Calculated properties

According to hybrid DFT (HSE06), VCsCl6 in C2/m has a volume of 33.3 Å³ per atom.